Simulation summary

When the band of the bend of SiH bonded to Ge and two Si (the lower in wavenumber of 2 such; one mode per cell) at the reacting site before the step H* + Cl* → HCl(g) (at the two atoms of one dimer (Si-H and Ge-Cl)) on Si(001)-2×1 without spectator adsorbates (2.4 nm² supercell) is calculated with r²SCAN+rVV10, the ν̃_harm is 587 cm⁻¹ and the harmonic vibrational frequency upon H-to-D isotopic substitution is 439 cm⁻¹.

We ran r²SCAN on the C-K pair (C_Si–K_i) in α-quartz SiO2 in P3_221 (charge 0, C1 symmetry, local vibrational mode: the 3rd highest of 3, in a phonon gap) (remark: its lab check passed, but had no case like this; may lie within the host's longitudinal optical band) and found that its ν_harm is 887 cm⁻¹ and its harmonic LVM frequency (defect carbon as ¹³C instead of ¹²C) is 883 cm⁻¹.